1. bare (010) surface of NiSi (space group Pnma, b < a and b < c), Cl atom (bonded to Si) of intact adsorbed SiCl2, coverage 0.89 per nm²: PBEsol ΔSCF on r²SCAN+rVV10 geometries (remark: not checked against measurements; the thin slab distorts; the surface is metastable, as it has a lower form; at best metastable, as a reacted form is lower) BE(Cl 2p3/2) + Φ(adsorbate-free surface) − BE(Cl 2p3/2, Cl bonded to Si in SiCl2 gas) -2.28 eV
2. bare W(110), Cl atom (bonded to Ti, and to W of the surface; one of 4 alike) of intact adsorbed TiCl4, coverage 0.88 per nm²: RPBE ΔSCF on r²SCAN+rVV10 geometries (remark: not checked against measurements; at best metastable, as a reacted form is lower) BE(Cl 2p3/2) + Φ(adsorbate-free surface) − BE(Cl 2p3/2, Cl bonded to Ti in TiCl4 gas) -2.41 eV
3. (2×2) adatom and rest-atom reconstruction of bare Si(111), Cl atom (bonded to Si of the surface) of reacted SiMe3Cl (split into C3H9Si (on Si) and Cl (on Si)), coverage 0.65 per nm²: PBEsol ΔSCF on r²SCAN+rVV10 geometries (remark: not checked against measurements; the real surface's full reconstruction is left out; other products may be lower) ΔBE(Cl 2p3/2) relative to gas-phase (CH3)3SiCl (Cl bonded to Si) -1.55 eV
4. hydroxylated monoclinic HfO2(-111), with 2.3 terminal OH, 2.3 bridging OH and 2.3 H2O per nm², Cl atom (no bond to the surface; accepting 3 H bonds from O) of reacted SiCl4 (split into Cl3Si (on Hf and O) and Cl (with no bond to the surface)), coverage 0.76 per nm²: HSE06 ΔSCF on r²SCAN+rVV10 geometries (remark: not checked against measurements; other products may be lower) Cl 2p3/2 binding energy shift relative to Cl bonded to Si in gas-phase SiCl4 -4.56 eV
5. clean β-Si3N4(10-10) surface, Cl atom (bonded to Si of the surface; one of 2 alike) of reacted ZrCl4 (split into Cl2Zr (on N and Si) and 2 × Cl (on Si)), coverage 0.76 per nm²: r²SCAN ΔSCF on r²SCAN+rVV10 geometries (remark: not checked against measurements; other products may be lower) Cl 2p3/2 binding energy shift relative to Cl bonded to Zr in gas-phase ZrCl4 -0.70 eV, initial-state contribution to the Cl 2p3/2 core-level shift relative to Cl bonded to Zr in gas-phase ZrCl4 0.01 eV, final-state term of ΔBE(Cl 2p3/2) vs. gas-phase ZrCl4 (reference Cl bonded to Zr) -0.71 eV
6. uncovered (110) face of tantalum, Cl atom (in ClW; bonded to W) of reacted WCl5 (split into ClW (on Ta) and 4 × Cl (on Ta)), coverage 0.81 per nm²: RPBE ΔSCF on r²SCAN+rVV10 geometries (remark: not checked against measurements; other products may be lower) BE(Cl 2p3/2) + Φ(adsorbate-free surface) − BE(Cl 2p3/2, Cl bonded to H in HCl gas) -4.44 eV
7. bare (10-10) facet of hexagonal wurtzite ZnO, Cl atom (in ClMoO2; bonded to Mo, and to Zn of the surface) of reacted MoO2Cl2 (split into ClMoO2 (on O and Zn) and Cl (on Zn)), coverage 0.75 per nm²: HSE06 ΔSCF on r²SCAN+rVV10 geometries (remark: not checked against measurements; other products may be lower) Cl 2p3/2 binding energy shift relative to Cl bonded to Mo in gas-phase MoO2Cl2 -2.69 eV
8. uncovered (111) face of iridium, Cl atom (bonded to Si, and to Ir of the surface) of intact adsorbed SiMe2Cl2, coverage 0.98 per nm²: PBEsol ΔSCF on r²SCAN+rVV10 geometries (remark: not checked against measurements; at best metastable, as a reacted form is lower) core-level Cl 2p3/2 binding-energy shift (relative to Cl bonded to Si in gaseous SiMe2Cl2, after adding the adsorbate-free surface's work function) -0.91 eV